r²SCAN gives potassium diffusion via vacancies in columbium carbide (NbC) (No. 225) (substitutional on the Nb site, paired with a Nb vacancy, chemical potentials limited by the elemental phases or spontaneous vacancy formation, competing compounds neglected) (remark: this method missed its lab check; may not be converged with the cell's size; an upper bound; diffusion in real samples may be far faster) a Q with thermal equilibrium vacancies (Nb-rich limit) of 7.02 eV and a Q with thermal equilibrium vacancies (C-rich limit) of 6.95 eV. ωB97M-V//ωB97X-D3(BJ) predicts that removal of a neutral NiPr2 fragment from MgH(NiPr2)⁺ in vacuum to leave MgH⁺ (remark: not checked against measurements) has a dissociation energy at 0 K of 2.99 eV.